Computed values

At the scalar-relativistic r²SCAN level, the isolated neutral Ni–Pt diatomic system (lowest electronic state found, unrestricted calculation) shows a net number of unpaired electrons at 0.35 Å of 0.00, a net number of unpaired electrons at 0.4 Å of 0.00, a net number of unpaired electrons at 0.45 Å of 0.00, a net number of unpaired electrons at 0.5 Å of 0.00, a net number of unpaired electrons at 0.6 Å of 0.00 and a net number of unpaired electrons at 0.7 Å of 0.00.
At the scalar-relativistic r²SCAN level, an isolated pair of neutral F and Lu atoms (lowest electronic state found, spin-unrestricted) (remark: spin-contaminated, so the true ground state's may differ) shows a net number of unpaired electrons at 0.45 Å of 0.00, a net number of unpaired electrons at 0.5 Å of 0.00, a net number of unpaired electrons at 0.6 Å of 0.00 and a net number of unpaired electrons at 0.7 Å of 0.00.
At the scalar-relativistic r²SCAN level, the isolated neutral N–I diatomic system (lowest electronic state found, unrestricted calculation) shows a net number of unpaired electrons at 0.2 Å of 0.00, a net number of unpaired electrons at 0.25 Å of 0.00, a net number of unpaired electrons at 0.3 Å of 0.00, a net number of unpaired electrons at 0.35 Å of 0.00, a net number of unpaired electrons at 0.4 Å of 2 and a net number of unpaired electrons at 0.45 Å of 2.
At the scalar-relativistic r²SCAN level, the isolated neutral Mo–Tl diatomic system (lowest electronic state found, unrestricted calculation) shows a net number of unpaired electrons at 0.4 Å of 3, a net number of unpaired electrons at 0.45 Å of 5, a net number of unpaired electrons at 0.5 Å of 1, a net number of unpaired electrons at 0.6 Å of 1, a net number of unpaired electrons at 0.7 Å of 1 and a net number of unpaired electrons at 0.8 Å of 1.
According to scalar-relativistic MP2, the isolated neutral He–Co diatomic system (lowest electronic state found, unrestricted calculation) (remark: unlike r2SCAN's) has a net number of unpaired electrons at 1.3 Å of 3.
According to scalar-relativistic CCSD(T), the isolated neutral Al–Rb diatomic system (lowest electronic state found, unrestricted calculation) (remark: unlike r2SCAN's) has a net number of unpaired electrons at 0.25 Å of 0.00, a net number of unpaired electrons at 0.4 Å of 0.00, a net number of unpaired electrons at 0.6 Å of 2, a net number of unpaired electrons at 0.7 Å of 2 and a net number of unpaired electrons at 0.8 Å of 2.
At the scalar-relativistic CCSD(T) level, the isolated neutral K–Pb diatomic system (lowest electronic state found, unrestricted calculation) (remark: unlike r2SCAN's) shows a net number of unpaired electrons at 0.6 Å of 3.
At the scalar-relativistic Hartree-Fock level, the isolated neutral Mn–Tl diatomic system (lowest electronic state found, unrestricted calculation) (remark: unlike r2SCAN's) shows a net number of unpaired electrons at 1.8 Å of 8, a net number of unpaired electrons at 2 Å of 8 and a net number of unpaired electrons at 2.2 Å of 8.
At the scalar-relativistic MP2 level, the isolated neutral Sc–Ba diatomic system (lowest electronic state found, unrestricted calculation) (remark: unlike r2SCAN's) shows a net number of unpaired electrons at 0.4 Å of 3, a net number of unpaired electrons at 0.45 Å of 1 and a net number of unpaired electrons at 1.4 Å of 3.
At the scalar-relativistic r²SCAN level, an isolated pair of neutral P and Ti atoms (lowest electronic state found, spin-unrestricted) (remark: spin-contaminated, so the true ground state's may differ) shows a net number of unpaired electrons at 0.6 Å of 1, a net number of unpaired electrons at 0.8 Å of 1 and a net number of unpaired electrons at 1.2 Å of 1.
At the scalar-relativistic PBE0 level, the isolated neutral Si–Rb diatomic system (lowest electronic state found, unrestricted calculation) (remark: unlike r2SCAN's) shows a net number of unpaired electrons at 0.6 Å of 1 and a net number of unpaired electrons at 1 Å of 1.
At the scalar-relativistic r²SCAN level, the isolated neutral Be–Ga diatomic system (lowest electronic state found, unrestricted calculation) shows a net number of unpaired electrons at 0.8 Å of 3, a net number of unpaired electrons at 0.9 Å of 3, a net number of unpaired electrons at 1 Å of 3, a net number of unpaired electrons at 1.1 Å of 3, a net number of unpaired electrons at 1.2 Å of 3 and a net number of unpaired electrons at 1.3 Å of 3.